compound; space group; case; method; remark; segregation energy at the site closest to the fault plane (negative = bound) [eV]
InP; F-43m; Ge on P's site at the antiphase boundary on (110), after sliding sideways from the ideal structure, charge -1; HSE06 on r2SCAN geometries; "not checked against measurements; the reference site may not be converged"; -0.422
NiAl (nickel monoaluminide); Pm-3m; substitutional Mo on the Al sublattice at an anti-phase boundary on (112), 1/2[11-1] translation across the fault plane; PBEsol on r2SCAN geometries; not checked against measurements; -0.678